Computed values

## Ni6CuIn5 (space group P-6m2), Pd_Ni center, 1 out of 18
r2SCAN results
lattice constant a: 5.186 Å
unit cell dimension c: 8.516 Å
mean distance between the dopant and its 10 nearest neighbours: 2.659 Å
ΔV/V (per-atom volumes): 1.202 %

## IrCo (010) (space group Pnma), d_slab = 8.4 Å
r2SCAN+rVV10 results
magnetization M: 1.17 μB/atom

## Fe4Pt4Ni (100) (space group I4/mmm), d_slab = 4.0 Å
HISS results
magnetization M: 1.96 μB/atom

## HfTi3Mo4C8 (space group P2/m), neutral C vacancy (site 3 of 3), 32-atom cell, from the pure elements
HSE06 results
remark: doubtful: it includes the strain energy of another functional's geometry
defect formation energy: -0.41 eV

## Sc2C3N6 (space group R-3c), Ti_Sc center, 1 out of 8
PBEsol results
theoretical largest Eg near the Fermi energy: 2.677 eV
theoretical energy of the lowest unoccupied state relative to the highest occupied state: 0.072 eV

## L21 TiCu2Al, Re_Cu center, 12.5% Re doping
r2SCAN+rVV10 results
DOS within ~0.4 eV of EF: 0.443 states/eV per atom

## Cu2SbTe3 (010) (space group Cc), d_slab = 22.0 Å
r2SCAN results
DOS within ~0.2 eV of EF: 0.511 states/eV per atom

## Pt2PdSi4 (11-20) (space group R-3m), d_slab = 9.6 Å
PBEsol results
DOS within ~0.2 eV of EF: 0.299 states/eV per atom

## InAlTe3 (space group R3m), Ga_Al center, 1 out of 7
rVV10 results
ΔE_sub: 0.16 eV

## CoAlCl6, Zn_Co center in a sheet, 1 out of 4
HISS results
remark: doubtful: the result may owe much to the strain of another method's geometry
theoretical largest Eg near the Fermi energy: 3.196 eV
theoretical energy of the lowest unoccupied state relative to the highest occupied state: 0.205 eV

## ScHfAg, thin film exposing the (001) face, ~12 Å thick ({001} of the parent tetragonal lattice)
PBEsol results
lattice constant a: 3.163 Å
b-axis lattice constant: 6.316 Å
average nearest-neighbour interatomic distance: 2.922 Å
thickness t measured between outermost atomic centres: 9.961 Å

## Sr2Ca2SO3 (space group Imm2)
PBEsol results
formation energy per atom: -2.57 eV/atom

## Hf2AsP (space group P63/mmc), (11-20) surface, 3.7 Å film
PBEsol results
DOS within ~0.2 eV of EF: 0.494 states/eV per atom

## BaSrCo4O6 (space group C2/m)
r2SCAN+rVV10 results
magnetization M: 0.33 μB/atom

## CsTeSe3 (space group P21/c), (001) surface, 6.5 Å film
PBEsol results
CBM depth below vacuum: 3.42 eV

## Pd4Au5, thin film exposing the (001) face, ≈12-Å-thick layer, film plane {100} in the underlying cubic frame
r2SCAN results
DOS within ~0.2 eV of EF: 0.609 states/eV per atom

## CuSn2 (space group Fm-3m)
optB88-vdW results
remark: doubtful
DOS within ~0.4 eV of EF: 0.470 states/eV per atom

## Mg2Zr2Zn (space group I4/mmm)
HSE06 results
remark: doubtful: it includes the strain energy of another functional's geometry
formation energy per atom: -0.08 eV/atom

## Ni6SnTe2 (100) (space group I4mm), d_slab = 3.7 Å
r2SCAN+SOC results
remark: doubtful: it includes the strain energy of another functional's geometry
surface energy γ: 1.21 J/m²

## Ru5Ni3 (space group P-6m2), Ag_Ru center (site 2 of 3), 20% Ag doping
optB86b-vdW results
DOS within ~0.4 eV of EF: 1.273 states/eV per atom

## Mg2TiSiN4 (space group Pmn2_1)
PBEsol results
theoretical band gap: 2.66 eV

## ScRh4 (space group I4/m)
LDA results
DOS within ~0.2 eV of EF: 1.052 states/eV per atom

## TiMn2Pt3 (010) (space group Cmmm), d_slab = 17.7 Å
PBEsol results
remark: not the ground state
surface energy γ: 2.27 J/m²

## Sn6S2SeTe3 (space group C2/m)
PBEsol results
GH: 30.71 GPa
modulus of elasticity (Hill average): 77.18 GPa
ν (Hill average): 0.257
polycrystalline longitudinal sound velocity: 3.885 km s⁻¹
aggregate shear-wave velocity VS: 2.223 km s⁻¹
Debye temperature from elastic wave velocities: 243.4 K

## Ir4Rh (space group I4/m), (110) surface, 8.5 Å film
PBEsol results
E_vac − EF: 5.22 eV

## Nb5Si3 (space group P63/mcm), Na substituting for Nb (8-fold site), 1 in 20
SCAN+rVV10 results
DOS within ~0.4 eV of EF: 0.642 states/eV per atom

## cotunnite hafnium(IV) oxide (space group Pnma), Te_Hf center, 1 out of 8
PBEsol results
ΔE_sub: 8.03 eV

## Mg3Y3IrPt2 (space group P31m), V_Mg^× center, pure-element reservoirs, 27-atom supercell
mBEEF results
remark: doubtful: it includes the strain energy of another functional's geometry
defect formation energy: 1.83 eV

## Ca5Zn3 (space group Fmmm), Ni_Zn center (8-fold site), 1 out of 12
LDA results
remark: doubtful: it includes the strain energy of another functional's geometry
ΔE_sub: 0.82 eV

## BaYZn2Ge2 (space group P6_3/mmc), H_i^× center, pure-element reservoirs, 36-atom supercell
SevenNet-l3i5 (machine-learned potential) results
defect formation energy: -0.42 eV

## Be2Zn3SSe4 (100) (space group I-4m2), d_slab = 3.8 Å
HISS results
theoretical band gap: 3.94 eV

## ZnN6 (space group P1), In_Zn center, 1 out of 4
BLYP+D3 results
theoretical energy of the lowest unoccupied state relative to the highest occupied state: 0.283 eV